Q: What does HSE06 give for Sc3LiAl2 [P4/mmm]?
A: The elastic constant C$_{44}$ is 67.40 GPa, the polycrystalline Poisson's ratio ν (Hill average) is 0.207, the polycrystalline longitudinal elastic wave velocity v$_l$ is 6.393 km/s, the S-wave velocity of the polycrystalline material is 3.884 km/s and the θ$_D$ from elastic constants is 471.5 K.

Task: estimate the HSE06 result for In$_2$Ga$_3$AlP$_6$ [P-4m2] (at the lattice parameters of In$_2$Ga$_3$AlAs$_6$).
Answer: theoretical smallest valence-to-conduction band gap at the same k-point 1.398 eV